Task: estimate the DFT-LDA result for the (11-20) Ga3AlP3Sb surface (R3m, No. 160) (film thickness 9.9 Å) (remark: doubtful: it includes the strain energy of another functional's geometry).
Answer: γ_surf 0.78 J/m2